Simulation summary

Compound  System  Functional  Remark  O-Hf bond distance [Å]  Interatomic distance of the O-Si bond (substrate to adsorbate) [Å]  d(H···A) of the H-bond accepted from O [Å]
amorphous HfO2 bearing 6.7 OH groups per square nanometer  surface O atom (bonded to Hf, and to Si of the adsorbate; accepting an H bond from O; level with the adsorbate-free surface's top heavy atom) beside reacted SiH3Cl (split into SiH3 (on O) and Cl (on Hf)), adsorption density 0.84 nm⁻²  r2SCAN+rVV10  one small patch, and a learned potential made the glass; other products may be lower  2.11  1.65  1.35